Computed values

crystal; symmetry; method; remark; result; expt.
(0 1 2) ZnCu2NiSb2 surface; I212121, #24; r²SCAN; -; non-dissociative H2 adsorption energy with the r2SCAN functional -0.11 eV; -
aeschynite-type WCrYO6; -; r²SCAN; -; "maximum local magnetic moment 2.34 μB; μ_0M_s 0.00 T; FM stabilisation energy against the most favourable competing order -7 meV per magnetic atom"; -
(0 1 -1) LiC32O4N2H33 surface; P1, #1; r2SCAN+D4; -; surface energy γ 0.15 J/m^2; -
LaCaN3; Cmcm, #63; r²SCAN; -; total magnetic moment per atom 0.00 μB/atom; -
VLiK2O4; Cmc21, #36; GW (G₀W₀@r2SCAN); -; calculated electronic band gap 6.99 eV; -
MgS; P4; r²SCAN; -; ΔHf -1.64 eV per atom; MgS (Fm-3m): formation enthalpy = -347 kJ/mol (298 K)
Ta4AgS8; P3m1, #156; r²SCAN; the magnetic order is undecided; total magnetic moment per atom 0.00 μB/atom; -
(0001) Sc2NaS3 surface; P63/mmc, #194; r²SCAN; -; surface energy γ 0.64 J/m^2; -
Lu2BaTe4; R-3m, #166; G₀W₀@r2SCAN (with r2SCAN's spin-orbit coupling added); -; "calculated spin-orbit-corrected G0W0 minimum direct gap 2.31 eV; calculated energy difference between the lowest direct and fundamental quasiparticle gaps (G₀W₀ including spin–orbit coupling) 0.79 eV"; -
Li3TaO4 (lithium orthotantalate); I-43m, #217; HSE06; -; ΔHf -2.58 eV per atom; -
Be7C2N2; Fd-3m; r²SCAN; -; ΔHf -0.63 eV per atom; -
Tc2Mg5N8; Pm, #6; r²SCAN; -; "D_calc 3.48 g cm⁻³; decomposition energy (negative if stable) 48 meV per atom; atomisation energy per atom 4.58 eV per atom"; -